KHg2 [Imma], neutral Hg interstitial, 24-atom cell | LDA | density of states within about 0.4 eV of the Fermi level 0.449 states/eV per atom
Ga4YLi [P-6m2, No. 187], substitutional hafnium impurity at the yttrium site (Hf_Y), doped with 25% hafnium | r2SCAN (remark: doubtful) | density of states within about 0.4 eV of the Fermi level 0.208 states/eV per atom
NbHfS4 [P-3m1, No. 164], neutral lithium interstitial (Li_i), 24 atoms/cell | rev-vdW-DF2 | density of states within about 0.4 eV of the Fermi level 0.379 states/eV per atom
Si3C2Ge [I-4m2, No. 119] | r2SCAN | density of states within about 0.4 eV of the Fermi level 0.182 states/eV per atom
AuMg5 [R32, No. 155] | LDA | density of states within about 0.4 eV of the Fermi level 0.349 states/eV per atom
HgSnSeTe [Pm, No. 6], -1.6% (100) epitaxial strain, {100} in tetragonal indexing | rVV10 (remark: doubtful) | density of states within about 0.4 eV of the Fermi level 0.373 states/eV per atom
Y3Se2S [Immm, No. 71] | PBEsol | density of states within about 0.4 eV of the Fermi level 0.442 states/eV per atom | Drude plasma energy (mean over directions) 5.294 eV | resistivity times mean free path, ρλ (mean over directions) 13.59 10⁻¹⁶ Ω m² | energy of mixing from YS and YSe in the Fm-3m structure 2.801 meV/atom
TiZrHf6C2N6 [Pm, No. 6] | PBEsol | density of states within about 0.4 eV of the Fermi level 0.300 states/eV per atom
Sc2Sr2CAs2 [P-6m2, No. 187], neutral missing scandium atom (v_Sc) (6-fold site), 28 atoms/cell | LDA | density of states within about 0.4 eV of the Fermi level 0.555 states/eV per atom
VFe2Al [Fm-3m] | PBEsol | density of states within about 0.4 eV of the Fermi level 0.320 states/eV per atom
Be12Ti [C2/m], neutral Be vacancy (10-fold site), 26-atom cell | PBEsol | density of states within about 0.4 eV of the Fermi level 0.222 states/eV per atom
Ni2Pd2SiGe3 [Pm, No. 6], substitutional manganese impurity at the nickel site (Mn_Ni) (next to 4 Ge, 4 Pd and 2 Si), with 25% manganese and +3% equibiaxial strain parallel to (001) in the ordered crystal's frame | r2SCAN | density of states within about 0.4 eV of the Fermi level 0.323 states/eV per atom | spin polarisation near the Fermi level -17.62 % | net spin moment of the cell 2.841 μB | largest spin moment on one atom 2.924 μB